C6 F1 K1 in P-6m2, #187 by r2SCAN+rVV10 => theoretical direct band gap 0.23 eV
Tl2AlF5 in P4/mmm by DD-r2SCANH with spin-orbit coupling => theoretical Eg 6.5 eV
ordered K0.875Li0.125Si in Pa-3, #205 by DFT-HSE06 => theoretical direct band gap 2.35 eV
MnCrTiO4 in P41 by r2SCAN+U => energy gain of the FM state over the most stable alternative spin configuration -35 meV per magnetic atom
ZnCoF6 in R-3 by r2SCAN+U => density 4.40 g/cm^3, formation energy with respect to competing phases -30 meV atom⁻¹
Ba1 Mn2 P1 Si1 in I4mm, #107 by DFT-r2SCAN => formation energy from the elements -0.7 eV atom⁻¹
LiMnOF2 in Cc by DFT-r2SCAN => volume per atom 10 Å^3/atom
hexagonal GeSb2Te4 by vdW-DF3-opt2 => formation energy from the elements -0.1 eV atom⁻¹; vs experiment: formation enthalpy -79.14 kJ/mol (layered tetradymite-like, 298 K, silver-saturated, extrapolated from 455-505 K, EMF of galvanic cells)